Calculated properties

Q: What does PET-MAD-S 1.6 (machine-learned potential) give for MgGaAlSe2TeS in P1 (P1 order with 50% unlike pairs)?
A: The E_rel (reference: P1 ordering, 100% unlike pairs) is 7.567 meV/atom.